Simulation summary

Sn2Ga4Be2SiO14 [P3_1] by DFT-HSE06 => energy of formation -2.14 eV per atom
Ag2Zn2Fe(PO4)3 [C2/c] by r2SCAN+U => energy of formation -1.97 eV per atom
BSF [P6_3mc] by HSE06+D3 => energy of formation -1.57 eV per atom
Ag4Sc [I4/m] by DFT-r2SCAN => energy of formation -0.19 eV per atom